Computed values

1. α-cristobalite SiO2(101) with a surface Si–CH3 density of 4.9 nm⁻², surface C atom (bonded to 3 H, and to O of the adsorbate; 1.4 Å above the adsorbate-free surface's top heavy atom) beside reacted O3 (turned into CH3O3 (with CH3 from the slab, on Si)), surface coverage 0.61 nm⁻²: HSE06 ΔSCF on r²SCAN+rVV10 geometries (remark: its lab check passed, but had no case like this; other products may be lower) carbon 1s ionisation energy referred to the adsorbate-free surface's vacuum level after calibration against a single measured line 291.75 eV